crystal & symmetry & case & method & remark & result \\
\hline
Hf₄Co₇Ge₆ & Im3̄m & substitutional Fe impurity at the Ge site, on 1 of 12 sublattice sites & DFT-PBEsol & - & DOS near E_F (about ±0.4 eV) 0.497 states/eV per atom; spin polarisation near the Fermi level 2.17 %; M_tot per cell 2.849 μB; largest local magnetic moment (spin contribution) 2.087 μB \\
Pt₉CuZn₂ & P4/mmm & substitutional Mg impurity at the Zn site, on 1 of 8 sublattice sites & hybrid DFT (HSE06) & - & DOS near E_F (about ±0.4 eV) 0.604 states/eV per atom \\
Ca₂Pt₃PdZn₄ & C222 & - & DFT (r2SCAN) & - & DOS near E_F (about ±0.4 eV) 0.282 states/eV per atom \\
Au₇Al₃ & P6₃mc & - & SCAN+rVV10 & - & DOS near E_F (about ±0.4 eV) 0.271 states/eV per atom \\
NbRu₂Zn & Immm & - & DFT-PBEsol & - & DOS near E_F (about ±0.4 eV) 0.807 states/eV per atom; isotropic shear modulus μ (Hill approximation) 85.96 GPa; isotropic Young's modulus in the Voigt–Reuss–Hill (VRH) scheme 230.6 GPa; Hill-averaged Poisson ratio 0.341; longitudinal wave velocity of the polycrystalline aggregate 5.830 km s⁻¹; S-wave velocity of the polycrystalline material 2.863 km s⁻¹ \\
Cr3Si-type trimolybdenum silicide & - & substitutional Ir impurity at the Mo site, on 1 of 24 sublattice sites & hybrid DFT (HSE06) & - & DOS near E_F (about ±0.4 eV) 0.412 states/eV per atom \\
Sc₈P₃S₄ & C2/m & substitutional As impurity at the P site (site 2 of 2), on 1 of 6 sublattice sites & DFT (r2SCAN) & - & DOS near E_F (about ±0.4 eV) 0.404 states/eV per atom \\
Ag₉Cu₃Sn₄ & Pm & substitutional Ge impurity at the Sn site (site 4 of 4), on 1 of 8 sublattice sites & WC & - & DOS near E_F (about ±0.4 eV) 0.287 states/eV per atom \\
Y2Cr2C3 & C2/m & - & DFT (LDA) & - & DOS near E_F (about ±0.4 eV) 0.623 states/eV per atom \\
MnFe₂ZnN & P4/mmm & neutral Fe-on-Zn antisite defect, calculated in a cell of 30 atoms & hybrid DFT (HSE06) & - & DOS near E_F (about ±0.4 eV) 0.220 states/eV per atom; spin polarisation near the Fermi level -50.84 %; M_tot per cell 54.65 μB; largest local magnetic moment (spin contribution) 3.480 μB \\
Mg4Y5Ag & P4/mmm & - & optB88-vdW & - & DOS near E_F (about ±0.4 eV) 1.047 states/eV per atom \\
PuRuB₄ & Cmmm & substitutional Hf impurity at the Pu site, on 1 of 4 sublattice sites & DFT (LDA) & not the ground state & DOS near E_F (about ±0.4 eV) 0.745 states/eV per atom; spin polarisation near the Fermi level 61.87 %; M_tot per cell 13.19 μB; largest local magnetic moment (spin contribution) 4.015 μB \\